Relaxed structures from a DFT study of interstitial Pd at the 90° Shockley partial in Ge (Fd-3m)

They can include metastable forms and reference structures, such as a clean host or a free molecule. Learned potentials proposed many of the starting structures, and made any amorphous part.

The defect in the dipole's cell (Ge576Pd, charge +2), relaxed in r2SCAN:
577
Lattice="19.6782 -19.7375 0.0104 21.9969 19.7375 -0.0297 0 0 16.0607" pbc="T T T"
Ge 20.502 -16.853 0.014
Ge 22.787 -16.019 0.013
Ge 15.731 -13.563 0.008
Ge 22.691 -13.557 0.008
Ge 18.05 -12.738 0.011
Ge 24.972 -12.693 0.006
Ge 11.011 -10.291 0.014
Ge 18.017 -10.267 0.008
Ge 24.944 -10.248 0.003
Ge 20.339 -9.451 0.006
Ge 20.371 -6.985 0.007
Ge 27.267 -6.989 -0.005
Ge 15.729 -6.159 0.001
Ge 22.695 -6.163 0.003
Ge 29.576 -6.189 0.016
Ge 8.615 -6.145 0.007
Ge 15.831 -3.689 0.003
Ge 22.805 -3.698 0.005
Ge 29.606 -3.74 0.031
Ge 3.834 -2.878 0.02
Ge 18.202 -2.881 0.002
Ge 25.137 -2.874 -0.004
Ge 18.519 -0.427 0.01
Ge 1.133 0.415 0.031
Ge 20.853 0.413 -0.01
Ge 35.502 2.824 0.007
Ge 7.672 2.918 -0.004
Ge 21.147 2.869 0.001
Ge 14.356 3.017 0.016
Ge 23.49 3.699 -0.001
Ge 30.539 3.655 0.03
Ge 37.814 3.704 -0.01
Ge 16.658 3.762 0.003
Ge 30.667 6.136 0.006
Ge 16.722 6.2 0.007
Ge 23.61 6.163 -0.002
Ge 33.025 6.942 -0.014
Ge 19.028 7.001 -0.001
Ge 25.95 6.974 -0.001
Ge 25.985 9.446 -0.004
Ge 12.156 9.458 -0.013
Ge 19.051 9.452 0.002
Ge 14.458 10.254 0.021
Ge 21.355 10.278 -0.007
Ge 28.317 10.261 0.006
Ge 21.319 12.74 -0.009
Ge 28.293 12.74 -0.006
Ge 16.724 13.495 -0.014
Ge 23.625 13.562 -0.012
Ge 23.526 16.026 -0.013
Ge 18.896 16.835 -0.016
Ge 3.496 -0.412 0.082
Ge 7.951 0.448 0.072
Ge 14.43 12.689 0.053
Ge 31.917 -2.975 0.156
Ge 13.923 0.64 0.275
Ge 32.532 -0.68 0.79
Ge 11.602 0.648 1.305
Ge 34.827 -0.645 1.77
Ge 11.04 3 1.842
Ge 12.197 -6.085 1.942
Ge 12.233 -3.58 1.876
Ge 24.339 0.401 1.936
Ge 8.716 7.067 1.939
Ge 17.04 -16.853 2.017
Ge 19.337 -16.017 2.02
Ge 19.229 -13.556 2.016
Ge 26.122 -13.524 1.998
Ge 14.51 -12.789 2.017
Ge 21.533 -12.734 2.013
Ge 14.502 -10.293 2.009
Ge 21.497 -10.273 2.01
Ge 28.375 -10.247 1.982
Ge 16.839 -9.462 2.017
Ge 30.69 -9.493 2.002
Ge 9.839 -9.438 2.023
Ge 23.801 -9.441 2.011
Ge 30.682 -7.072 2.009
Ge 16.872 -6.981 2.021
Ge 23.829 -6.987 2.011
Ge 9.845 -6.928 2.011
Ge 19.215 -6.171 2.016
Ge 26.138 -6.172 2.003
Ge 5.037 -3.688 2.033
Ge 19.324 -3.701 2.021
Ge 26.23 -3.717 2.008
Ge 35.23 -3.038 2.018
Ge 21.672 -2.877 2.008
Ge 28.539 -2.914 2.047
Ge 7.359 -2.828 2.042
Ge 14.675 -2.818 1.988
Ge 28.833 -0.457 1.98
Ge 21.966 -0.42 1.99
Ge 17.486 0.419 2.039
Ge 39.37 0.419 1.986
Ge 4.264 2.888 2.014
Ge 17.715 2.878 2.015
Ge 24.636 2.858 2.001
Ge 34.178 3.545 2.019
Ge 27.018 3.647 1.999
Ge 20.034 3.7 2.01
Ge 6.51 3.768 1.98
Ge 13.271 3.895 1.997
Ge 27.123 6.129 1.996
Ge 34.17 6.062 2
Ge 20.147 6.161 2.007
Ge 13.298 6.301 2.011
Ge 29.486 6.924 2.038
Ge 15.609 7.032 2.013
Ge 22.465 6.991 2.004
Ge 29.506 9.43 2.012
Ge 15.611 9.461 2.024
Ge 22.503 9.456 2.004
Ge 17.907 10.273 2.009
Ge 24.824 10.278 2.001
Ge 17.869 12.719 2.008
Ge 24.799 12.748 2
Ge 20.157 13.553 2
Ge 27.12 13.579 2.001
Ge 20.052 16.008 1.991
Ge 22.335 16.846 1.991
Ge 22.017 19.311 2
Ge 32.973 -6.282 2.102
Ge 15.174 -0.386 2.086
Ge 4.672 0.434 2.087
Ge 32.952 -3.857 2.164
Ge 7.085 -0.357 2.196
Ge 31.739 2.767 2.155
Ge 31.126 0.294 2.518
Ge 11.74 -0.359 3.606
Ge 11.13 -2.767 3.91
Ge 38.186 -0.438 3.943
Ge 27.658 0.366 3.942
Ge 35.782 0.356 3.853
Ge 9.889 3.853 3.864
Ge 9.871 6.277 3.923
Ge 20.508 -16.85 4.029
Ge 22.791 -16.013 4.03
Ge 15.727 -13.582 4.02
Ge 22.686 -13.558 4.022
Ge 18.046 -12.75 4.022
Ge 24.976 -12.73 4.016
Ge 11.004 -10.303 4.027
Ge 18.017 -10.281 4.02
Ge 24.934 -10.283 4.014
Ge 20.337 -9.462 4.018
Ge 27.229 -9.468 3.998
Ge 13.332 -9.431 4.007
Ge 20.371 -6.997 4.018
Ge 27.229 -7.039 4.01
Ge 13.349 -6.926 3.985
Ge 29.54 -6.309 4.014
Ge 22.689 -6.169 4.016
Ge 8.684 -6.057 4.029
Ge 15.709 -6.133 4.025
Ge 29.561 -3.903 4.03
Ge 36.34 -3.783 4.049
Ge 15.785 -3.651 4.035
Ge 22.795 -3.709 4.014
Ge 8.672 -3.536 4.022
Ge 3.805 -2.887 4.03
Ge 18.177 -2.867 4.029
Ge 25.115 -2.889 4.01
Ge 3.476 -0.421 4.035
Ge 25.343 -0.43 3.987
Ge 1.149 0.423 4.011
Ge 20.864 0.412 4.031
Ge 28.14 2.801 4.034
Ge 35.499 2.828 3.987
Ge 14.291 2.906 3.982
Ge 21.154 2.87 4.017
Ge 7.622 3.018 4.013
Ge 16.602 3.707 4.017
Ge 23.497 3.697 4.005
Ge 37.818 3.686 3.991
Ge 16.699 6.162 4.019
Ge 23.621 6.167 4.006
Ge 32.995 6.925 4.011
Ge 19.009 6.978 4.013
Ge 25.964 6.982 4
Ge 12.16 7.069 4.015
Ge 19.04 9.432 4.012
Ge 12.151 9.489 4.021
Ge 26.003 9.463 4.003
Ge 14.468 10.239 4.041
Ge 21.343 10.267 4.011
Ge 28.341 10.297 4.011
Ge 21.31 12.729 4.008
Ge 28.34 12.794 4.003
Ge 16.724 13.512 4.028
Ge 23.614 13.552 4.004
Ge 23.506 16.013 3.998
Ge 18.905 16.843 4
Ge 18.495 -0.411 4.086
Ge 14.032 0.444 4.065
Ge 30.641 6.076 4.075
Ge 14.45 12.662 4.074
Ge 31.793 -3.013 4.192
Ge 30.578 3.565 4.154
Ge 8.049 0.629 4.298
Ge 31.206 -0.681 4.816
Ge 10.359 0.637 5.34
Ge 28.878 -0.653 5.781
Ge 39.358 0.408 5.946
Ge 10.921 2.979 5.872
Ge 17.02 -16.864 6.034
Ge 19.323 -16.03 6.037
Ge 19.219 -13.567 6.033
Ge 26.12 -13.51 6.038
Ge 14.548 -12.745 6.025
Ge 21.524 -12.746 6.031
Ge 14.522 -10.265 6.012
Ge 21.485 -10.285 6.029
Ge 28.381 -10.259 6.001
Ge 16.854 -9.45 6.024
Ge 23.789 -9.463 6.021
Ge 30.684 -9.466 6.037
Ge 9.836 -9.444 6.035
Ge 16.885 -6.979 6.022
Ge 23.807 -7.013 6.025
Ge 30.677 -7.044 6.044
Ge 9.844 -6.939 6.033
Ge 19.224 -6.171 6.024
Ge 26.112 -6.212 6.018
Ge 12.191 -6.093 6.008
Ge 26.167 -3.776 6.023
Ge 5.019 -3.707 6.026
Ge 19.335 -3.707 6.025
Ge 12.22 -3.59 5.984
Ge 28.466 -3.034 6.012
Ge 21.679 -2.878 6.022
Ge 35.17 -2.931 6.028
Ge 7.323 -2.822 6.018
Ge 34.895 -0.46 5.96
Ge 21.972 -0.422 6.032
Ge 24.3 0.421 6.009
Ge 4.27 2.9 6.026
Ge 17.698 2.872 6.029
Ge 24.624 2.875 6.02
Ge 13.231 3.74 5.998
Ge 20.028 3.692 6.02
Ge 26.995 3.686 6.018
Ge 34.309 3.661 6.023
Ge 6.523 3.791 6.042
Ge 34.225 6.138 6.013
Ge 13.266 6.186 6.007
Ge 20.144 6.157 6.02
Ge 27.108 6.157 6.018
Ge 8.731 7.045 5.958
Ge 15.575 6.983 6.028
Ge 22.467 6.981 6.014
Ge 29.462 6.965 6.045
Ge 15.597 9.423 6.043
Ge 22.502 9.447 6.015
Ge 29.497 9.454 6.025
Ge 17.899 10.239 6.021
Ge 24.823 10.266 6.012
Ge 17.874 12.684 6.019
Ge 24.794 12.735 6.009
Ge 20.154 13.551 6.014
Ge 27.111 13.563 6.008
Ge 20.061 16.013 6.01
Ge 22.346 16.849 6.009
Ge 22.042 19.319 5.985
Ge 32.98 -6.279 6.089
Ge 32.953 -3.858 6.142
Ge 14.63 -2.818 6.067
Ge 6.805 -0.384 6.127
Ge 4.504 0.431 6.067
Ge 17.315 0.425 6.096
Ge 31.985 2.789 6.128
Ge 14.891 -0.349 6.204
Ge 32.624 0.382 6.458
Ge 10.228 -0.391 7.62
Ge 10.855 -2.803 7.916
Ge 27.895 0.347 7.852
Ge 36.037 0.372 7.936
Ge 9.889 3.839 7.912
Ge 20.51 -16.854 8.042
Ge 22.792 -16.019 8.042
Ge 15.729 -13.567 8.039
Ge 22.692 -13.557 8.038
Ge 18.048 -12.74 8.041
Ge 24.973 -12.695 8.036
Ge 11.005 -10.298 8.044
Ge 18.015 -10.27 8.038
Ge 24.943 -10.249 8.033
Ge 13.341 -9.457 8.022
Ge 20.336 -9.453 8.036
Ge 27.246 -9.435 8.009
Ge 13.374 -6.968 7.999
Ge 20.367 -6.988 8.038
Ge 27.265 -6.993 8.025
Ge 15.727 -6.162 8.032
Ge 22.69 -6.167 8.033
Ge 29.574 -6.195 8.046
Ge 8.615 -6.143 8.037
Ge 36.324 -3.799 8.01
Ge 8.531 -3.667 8.028
Ge 15.83 -3.691 8.034
Ge 22.795 -3.702 8.036
Ge 3.836 -2.878 8.05
Ge 18.2 -2.882 8.033
Ge 25.123 -2.881 8.026
Ge 18.516 -0.427 8.041
Ge 25.487 -0.431 7.958
Ge 38.343 -0.438 7.986
Ge 20.848 0.414 8.021
Ge 28.194 2.812 7.983
Ge 35.518 2.812 8.032
Ge 7.671 2.917 8.026
Ge 21.146 2.869 8.031
Ge 14.355 3.018 8.047
Ge 30.61 3.584 8.049
Ge 23.49 3.7 8.027
Ge 37.823 3.702 8.022
Ge 16.656 3.761 8.034
Ge 30.644 6.089 8.034
Ge 16.722 6.199 8.038
Ge 23.609 6.165 8.028
Ge 9.863 6.261 7.967
Ge 32.994 6.932 8.016
Ge 12.163 7.033 8.01
Ge 19.028 7 8.029
Ge 25.949 6.975 8.027
Ge 25.984 9.447 8.025
Ge 12.157 9.455 8.017
Ge 19.052 9.45 8.032
Ge 21.355 10.278 8.023
Ge 28.315 10.267 8.032
Ge 21.321 12.738 8.021
Ge 28.292 12.744 8.022
Ge 16.724 13.5 8.015
Ge 23.626 13.562 8.018
Ge 23.528 16.025 8.016
Ge 18.899 16.83 8.014
Ge 29.607 -3.749 8.055
Ge 3.5 -0.413 8.111
Ge 1.139 0.415 8.059
Ge 7.95 0.448 8.102
Ge 14.462 10.243 8.052
Ge 14.437 12.674 8.083
Ge 31.92 -2.99 8.176
Ge 13.924 0.64 8.306
Ge 32.495 -0.65 8.715
Ge 11.603 0.647 9.335
Ge 34.799 -0.637 9.776
Ge 12.233 -3.579 9.906
Ge 11.04 2.999 9.873
Ge 17.054 -16.854 10.042
Ge 19.347 -16.016 10.048
Ge 19.232 -13.556 10.045
Ge 26.121 -13.526 10.029
Ge 14.501 -12.797 10.045
Ge 21.535 -12.733 10.043
Ge 14.498 -10.299 10.038
Ge 21.497 -10.272 10.04
Ge 28.374 -10.249 10.013
Ge 16.835 -9.465 10.047
Ge 30.689 -9.498 10.032
Ge 23.801 -9.441 10.041
Ge 30.68 -7.079 10.038
Ge 23.828 -6.987 10.04
Ge 9.845 -6.926 10.04
Ge 19.213 -6.172 10.047
Ge 26.137 -6.172 10.032
Ge 12.197 -6.083 9.972
Ge 26.227 -3.716 10.034
Ge 35.224 -3.029 10.04
Ge 21.669 -2.878 10.041
Ge 14.675 -2.818 10.019
Ge 28.771 -0.452 9.968
Ge 21.958 -0.42 10.024
Ge 24.325 0.406 9.973
Ge 39.383 0.419 10.008
Ge 4.264 2.888 10.045
Ge 17.714 2.878 10.046
Ge 24.646 2.861 10.022
Ge 34.168 3.524 10.028
Ge 20.033 3.7 10.04
Ge 27.037 3.65 10.012
Ge 6.511 3.768 10.011
Ge 13.27 3.895 10.028
Ge 34.157 6.049 10.019
Ge 27.125 6.133 10.023
Ge 20.147 6.16 10.038
Ge 13.298 6.301 10.042
Ge 29.483 6.938 10.05
Ge 15.609 7.03 10.046
Ge 22.466 6.991 10.034
Ge 8.716 7.065 9.969
Ge 29.505 9.438 10.035
Ge 22.503 9.456 10.035
Ge 17.908 10.272 10.038
Ge 24.824 10.279 10.031
Ge 17.87 12.719 10.035
Ge 24.799 12.748 10.03
Ge 20.159 13.55 10.029
Ge 27.12 13.58 10.031
Ge 20.056 16.005 10.019
Ge 22.338 16.844 10.021
Ge 22.027 19.31 10.027
Ge 9.838 -9.434 10.051
Ge 16.87 -6.984 10.051
Ge 32.974 -6.297 10.124
Ge 5.037 -3.688 10.064
Ge 19.322 -3.702 10.053
Ge 28.539 -2.917 10.068
Ge 7.36 -2.828 10.073
Ge 15.175 -0.386 10.117
Ge 4.673 0.434 10.118
Ge 17.488 0.42 10.072
Ge 31.698 2.759 10.117
Ge 15.612 9.459 10.058
Ge 32.959 -3.877 10.173
Ge 7.085 -0.356 10.227
Ge 31.06 0.351 10.38
Ge 11.739 -0.359 11.637
Ge 11.13 -2.767 11.94
Ge 35.799 0.351 11.86
Ge 9.888 3.852 11.895
Ge 15.73 -13.58 12.045
Ge 18.048 -12.749 12.049
Ge 24.975 -12.731 12.047
Ge 18.019 -10.28 12.049
Ge 24.933 -10.284 12.045
Ge 20.339 -9.46 12.047
Ge 27.227 -9.47 12.028
Ge 13.333 -9.428 12.036
Ge 20.373 -6.995 12.048
Ge 27.226 -7.041 12.039
Ge 13.349 -6.924 12.014
Ge 29.536 -6.314 12.041
Ge 22.692 -6.167 12.046
Ge 22.799 -3.706 12.045
Ge 25.12 -2.884 12.039
Ge 25.348 -0.425 12.016
Ge 38.201 -0.439 11.958
Ge 1.15 0.422 12.042
Ge 27.664 0.376 11.969
Ge 35.509 2.825 11.998
Ge 14.291 2.907 12.013
Ge 21.157 2.87 12.043
Ge 7.621 3.017 12.045
Ge 16.603 3.707 12.049
Ge 23.501 3.697 12.029
Ge 37.825 3.687 12.007
Ge 23.621 6.167 12.036
Ge 9.871 6.277 11.954
Ge 32.998 6.928 12.034
Ge 19.009 6.978 12.043
Ge 25.965 6.982 12.028
Ge 12.16 7.069 12.046
Ge 19.041 9.433 12.042
Ge 26.003 9.463 12.033
Ge 21.344 10.267 12.042
Ge 28.341 10.297 12.038
Ge 21.31 12.728 12.039
Ge 28.34 12.794 12.033
Ge 23.614 13.552 12.035
Ge 23.506 16.013 12.03
Ge 18.909 16.842 12.026
Ge 20.509 -16.85 12.06
Ge 22.791 -16.013 12.061
Ge 22.685 -13.558 12.052
Ge 11.006 -10.301 12.053
Ge 8.684 -6.057 12.059
Ge 15.71 -6.132 12.056
Ge 29.56 -3.909 12.053
Ge 36.342 -3.786 12.066
Ge 15.786 -3.65 12.066
Ge 8.672 -3.535 12.053
Ge 3.806 -2.888 12.061
Ge 18.178 -2.866 12.061
Ge 3.477 -0.422 12.067
Ge 18.497 -0.411 12.12
Ge 14.031 0.444 12.096
Ge 20.868 0.412 12.068
Ge 28.136 2.815 12.061
Ge 30.56 3.614 12.112
Ge 30.635 6.106 12.086
Ge 16.699 6.162 12.052
Ge 12.151 9.489 12.052
Ge 14.466 10.242 12.073
Ge 14.448 12.667 12.106
Ge 16.725 13.51 12.053
Ge 31.797 -3.033 12.18
Ge 8.049 0.629 12.329
Ge 31.211 -0.685 12.633
Ge 10.359 0.637 13.371
Ge 28.935 -0.636 13.779
Ge 10.922 2.979 13.903
Ge 14.53 -10.253 14.041
Ge 28.382 -10.256 14.031
Ge 26.119 -6.203 14.047
Ge 12.191 -6.092 14.038
Ge 12.22 -3.589 14.014
Ge 28.489 -3.015 14.038
Ge 7.323 -2.822 14.05
Ge 34.967 -0.49 13.985
Ge 39.355 0.41 13.973
Ge 24.618 2.874 14.048
Ge 32.033 2.868 13.985
Ge 13.231 3.741 14.029
Ge 20.031 3.693 14.049
Ge 26.98 3.689 14.046
Ge 34.351 3.687 14.03
Ge 13.266 6.187 14.038
Ge 27.105 6.158 14.048
Ge 34.247 6.158 14.033
Ge 8.731 7.047 13.988
Ge 22.468 6.981 14.045
Ge 22.503 9.447 14.047
Ge 24.824 10.265 14.043
Ge 17.873 12.685 14.048
Ge 24.794 12.735 14.04
Ge 20.153 13.552 14.045
Ge 27.112 13.561 14.04
Ge 20.059 16.014 14.041
Ge 22.344 16.849 14.039
Ge 22.039 19.319 14.015
Ge 17.013 -16.862 14.06
Ge 19.319 -16.029 14.066
Ge 19.219 -13.565 14.063
Ge 26.12 -13.509 14.069
Ge 14.563 -12.728 14.052
Ge 21.525 -12.744 14.061
Ge 21.487 -10.282 14.059
Ge 23.791 -9.458 14.052
Ge 30.684 -9.461 14.067
Ge 9.838 -9.444 14.064
Ge 16.86 -9.443 14.054
Ge 16.889 -6.973 14.052
Ge 23.813 -7.006 14.055
Ge 30.676 -7.038 14.073
Ge 9.844 -6.939 14.063
Ge 32.976 -6.258 14.116
Ge 19.229 -6.167 14.054
Ge 26.184 -3.763 14.052
Ge 5.019 -3.709 14.058
Ge 19.34 -3.703 14.055
Ge 35.18 -2.955 14.054
Ge 21.685 -2.876 14.054
Ge 14.63 -2.817 14.098
Ge 21.987 -0.421 14.067
Ge 4.503 0.431 14.099
Ge 17.315 0.425 14.128
Ge 24.322 0.417 14.051
Ge 32.717 0.419 14.114
Ge 4.269 2.901 14.058
Ge 17.701 2.871 14.059
Ge 6.522 3.791 14.073
Ge 20.144 6.158 14.051
Ge 15.574 6.986 14.06
Ge 29.46 6.968 14.068
Ge 15.595 9.428 14.076
Ge 29.497 9.457 14.055
Ge 17.899 10.24 14.051
Ge 32.942 -3.83 14.166
Ge 6.804 -0.384 14.159
Ge 14.89 -0.349 14.235
Ge 10.227 -0.391 15.65
Ge 10.854 -2.804 15.947
Ge 27.979 0.354 15.897
Ge 9.89 3.84 15.943
Ge 27.247 -9.432 16.039
Ge 13.376 -6.964 16.03
Ge 36.326 -3.808 16.046
Ge 25.541 -0.428 15.993
Ge 38.338 -0.43 16.015
Ge 36.029 0.385 15.984
Pd 31.623 1.437 16.001
Ge 28.162 2.836 16.025
Ge 9.863 6.263 15.997
Ge 12.163 7.036 16.041
Ge 13.347 -9.451 16.052
Ge 8.531 -3.668 16.058
